Calculated properties

B3 BeTe, F substitutional on Te
functional: r²SCAN with HSE06 band edges
(+/0) CTL above the VBM: 1.80 eV
(+/0) CTL below the CBM: 0.89 eV
(0/-) CTL above the VBM: 1.81 eV
(0/-) CTL below the CBM: 0.89 eV
(-/2-) CTL above the VBM: 2.01 eV
(-/2-) CTL below the CBM: 0.69 eV

monoclinic C2H10As2N2O4 [C2/c, no. 15], missing H atom, at (0.15, 0.19, 0.95), Wyckoff 8f
functional: DD-RSH-CAM
remark: further charges may be stable
(+/-) CTL above the VBM: 2.32 eV
(+/-) CTL below the CBM: 4.30 eV

monoclinic Ba2SiSe4 [P21/m, no. 11], interstitial H
functional: HSE
(+/-) CTL above the VBM: 1.67 eV
(+/-) CTL below the CBM: 1.58 eV

monoclinic Ca2Pd2Ga [C2/c, no. 15], neutral missing Ca atom, Ca-rich limit
functional: r²SCAN
formation energy without structural relaxation: 2.72 eV
Δμ_tot: 0.0 μ_B

monoclinic Cu2C5NH4SCl [Pc, no. 7], (010) face, Cl-terminated, with Cu and Cu beneath, from the bulk band edges
functional: r²SCAN
ionization potential: 5.2 eV

pyrochlore Ca2Ir2O7, (100) face, terminated by 2 O (out of 5 O), with O beneath
functional: r²SCAN
WF: 4.8 eV

tetragonal Mg2Ga5 [I4/mmm, no. 139], (101) face, Ga-terminated, with 2 Ga beneath
functional: r²SCAN
perpendicular relaxation of the outermost gallium atoms away from the slab's central plane: -0.34 Å

LaAlO3, N migration by the interstitial mechanism, rhombohedral, charge -1
functional: CCSD(T) embedded in RPA+
remark: this method missed its lab check
3D migration barrier: 1.30 eV